First-principles data

| Compound | Space group | Theory | Result |
|---|---|---|---|
| cubic sodium bromate (NaBrO3) | P213, cubic | r²SCAN with spin–orbit coupling | SOC-induced valence-band spin splitting 4 meV; spin splitting of the conduction band 42 meV |
| orthorhombic Ag5VO4F2 | Amm2, orthorhombic | r²SCAN with spin–orbit coupling | SOC-induced valence-band spin splitting 16 meV; valence-band spin-splitting strength αv 0.22 eV Å; spin splitting of the conduction band 0.00 meV; k-linear conduction-band spin-splitting coefficient 0.05 eV Å |
| triclinic C14H10O4Sn | P-1, triclinic | r²SCAN with spin–orbit coupling | SOC-induced valence-band spin splitting 0.00 meV; valence-band spin-splitting strength αv 0.00 eV Å; spin splitting of the conduction band 0.00 meV; k-linear conduction-band spin-splitting coefficient 0.00 eV Å |
| triclinic C19H18OS | P-1, triclinic | r²SCAN with spin–orbit coupling | SOC-induced valence-band spin splitting 0.00 meV; valence-band spin-splitting strength αv 0.00 eV Å; spin splitting of the conduction band 0.00 meV; k-linear conduction-band spin-splitting coefficient 0.00 eV Å |